DFT results

PBE+D3(BJ) run on Mo3WS7Se (P3m1), -1% biaxial strain in the (0001) plane finished: strain perpendicular to the (0001) plane = 0.354 %
PBE run on GaP (R-3m) finished: ΔE relative to the ZB phase = 129.2 meV atom⁻¹